| formula | space group | case | measured | functional | result |
|---|---|---|---|---|---|
| LiTaTeO6 | R3 | - | - | DFT-r2SCAN | mass per unit volume 6.71 g/cm3; atomization energy per atom 5.29 eV per atom |
| Cu3SnS4 | Pmn21 | - | Cu3SnS4 (kuramite, I-42m): density 4.56 g/cm³ (calculated from cell, X-ray) | DFT-PBE | mass per unit volume 4.60 g/cm3; decomposition energy (negative if stable) -8 meV/atom; atomization energy per atom 3.58 eV per atom; electronic DOS g(EF) 0.46 per eV per atom |
| monoclinic Rb₅Sn₂I₃ | C2 | - | - | r2SCAN+rVV10 | mass per unit volume 3.63 g/cm3; atomization energy per atom 2.67 eV per atom |
| tetragonal Mn₄CN₂ | P4/mmm | - | - | DFT-r2SCAN | mass per unit volume 6.22 g/cm3; decomposition energy (negative if stable) 77 meV/atom; atomization energy per atom 4.66 eV per atom; electronic DOS g(EF) 0.40 per eV per atom |
| monoclinic Cs₂NaAuI₄Cl₂ | P2₁/c | non-spin-polarized | - | DFT-PBE | mass per unit volume 3.78 g/cm3; atomization energy per atom 2.44 eV per atom |
| tetragonal LaPd₂P₂ | I4/mmm | - | - | DFT-r2SCAN | mass per unit volume 7.79 g/cm3; atomization energy per atom 4.87 eV per atom; electronic DOS g(EF) 0.29 per eV per atom |
| monoclinic AgCrP₂Se₆ | C2 | - | - | DFT-PBE | mass per unit volume 4.26 g/cm3; decomposition energy (negative if stable) -37 meV/atom; atomization energy per atom 3.18 eV per atom |
| GdMg8Ru | P4/mmm | - | - | DFT-PBE | mass per unit volume 3.35 g/cm3; decomposition energy (negative if stable) 33 meV/atom; atomization energy per atom 2.28 eV per atom; electronic DOS g(EF) 0.47 per eV per atom |
| monoclinic KMn₃O₆ | Cm | - | - | r2SCAN+U | mass per unit volume 3.53 g/cm3; decomposition energy (negative if stable) 10 meV/atom |
| NaBa2IO6 | Fm-3m | - | - | DFT-r2SCAN | mass per unit volume 5.97 g/cm3; decomposition energy (negative if stable) -81 meV/atom; atomization energy per atom 4.36 eV per atom |
| hexagonal LuPdIn | P-62m | - | - | DFT-r2SCAN | mass per unit volume 10.58 g/cm3; decomposition energy (negative if stable) -39 meV/atom; atomization energy per atom 4.47 eV per atom; electronic DOS g(EF) 0.70 per eV per atom |
| hexagonal BeBrF | P-62m | - | - | r2SCAN+rVV10 | mass per unit volume 3.15 g/cm3; decomposition energy (negative if stable) 29 meV/atom; atomization energy per atom 4.39 eV per atom |
| Ti3Co5B2 | P4/mbm | - | - | DFT-PBE | mass per unit volume 7.03 g/cm3; atomization energy per atom 5.91 eV per atom; electronic DOS g(EF) 0.64 per eV per atom |
| Hf3Ni2IrAl3 | P-62m | - | - | DFT-r2SCAN | mass per unit volume 10.61 g/cm3; decomposition energy (negative if stable) 23 meV/atom; atomization energy per atom 5.89 eV per atom; electronic DOS g(EF) 0.52 per eV per atom |
| rhombohedral LiAl₂SbO₆ | R-3 | - | - | DFT-r2SCAN | mass per unit volume 4.94 g/cm3; atomization energy per atom 5.39 eV per atom |
| rhombohedral RbTlO₂ | R-3m | - | - | r2SCAN+rVV10 | mass per unit volume 8.08 g/cm3; decomposition energy (negative if stable) -84 meV/atom; atomization energy per atom 3.41 eV per atom |
| Cs2Zn2BeSe4 | Ibam | - | - | r2SCAN+rVV10 | mass per unit volume 5.00 g/cm3; atomization energy per atom 3.29 eV per atom |
| tetragonal La₄O₅Te | I-4 | - | - | DFT-r2SCAN | mass per unit volume 6.34 g/cm3; decomposition energy (negative if stable) 80 meV/atom; atomization energy per atom 6.63 eV per atom |
| tetragonal BaSrCo₂O₅ | P4/mbm | - | - | PBE+U | mass per unit volume 5.57 g/cm3 |
| monoclinic KTl₂SbO₆ | C2/m | - | - | rev-vdW-DF2 | mass per unit volume 6.00 g/cm3 |
| tetragonal Hf₂ZrO₆ | P4₂/mnm | - | - | DFT-PBE | mass per unit volume 7.77 g/cm3; decomposition energy (negative if stable) 35 meV/atom; atomization energy per atom 7.61 eV per atom |
| rhombohedral Al₃VO₆ | R3 | - | - | r2SCAN+U | mass per unit volume 4.24 g/cm3; decomposition energy (negative if stable) 30 meV/atom |
| KC4N3 | R3m | - | - | r2SCAN+rVV10 | mass per unit volume 2.20 g/cm3; decomposition energy (negative if stable) 129 meV/atom; atomization energy per atom 5.85 eV per atom |
| Na3Bi2O2F5 | I4/mmm | - | - | DFT-r2SCAN | mass per unit volume 5.93 g/cm3; decomposition energy (negative if stable) 59 meV/atom; atomization energy per atom 3.88 eV per atom |